Calculated properties

Task: estimate the r2SCAN result for VNiRhGa (I-4m2, #119).
Answer: interband ε2 (3 eV) 26 and interband ε2 (5 eV) 11

Task: estimate the r2SCAN result for Ca$_2$MgRh$_2$In$_3$ (Cm, #8).
Answer: interband ε2 (3 eV) 11 and interband ε2 (5 eV) 4.6

Q: What does r2SCAN give for NiRhZnIn (Pmmm, #47)?
A: The interband ε2 (3 eV) is 7.3 and the interband ε2 (5 eV) is 9.6.

Q: What does r2SCAN give for Ni5Pt2Cu (I4/mmm)?
A: The interband ε2 (0.5 eV) is 101, the interband ε2 (0.75 eV) is 50, the interband ε2 (1 eV) is 44, the interband ε2 (1.25 eV) is 37, the interband ε2 (1.5 eV) is 30 and the interband ε2 (2 eV) is 19.

Task: estimate the r2SCAN result for LaScZn$_2$In$_2$ (P3m1, #156).
Answer: interband ε2 (0.5 eV) 5.3, interband ε2 (0.75 eV) 53, interband ε2 (1 eV) 44, interband ε2 (1.25 eV) 33, interband ε2 (1.5 eV) 23 and interband ε2 (2 eV) 19

Task: estimate the r2SCAN result for Sc$_5$Sb$_4$Se (Immm, #71).
Answer: interband ε2 (0.5 eV) 6.8, interband ε2 (0.75 eV) 8.4, interband ε2 (1 eV) 11, interband ε2 (1.25 eV) 11, interband ε2 (1.5 eV) 11 and interband ε2 (2 eV) 13

Task: estimate the r2SCAN result for CaAuSi (Imm2, #44).
Answer: interband ε2 (0.5 eV) 14, interband ε2 (0.75 eV) 18, interband ε2 (1 eV) 17, interband ε2 (1.25 eV) 13, interband ε2 (1.5 eV) 10 and interband ε2 (2 eV) 14

Q: What does r2SCAN give for MnNp$_2$N$_3$ (Immm, #71)?
A: The interband ε2 (3 eV) is 9.0 and the interband ε2 (5 eV) is 9.3.